First-principles data

We ran AM05 on Cu2K3O2Rb3 (P-4m2) (remark: without LO-TO splitting) and found that its highest Γ-point phonon frequency is 282 cm^-1.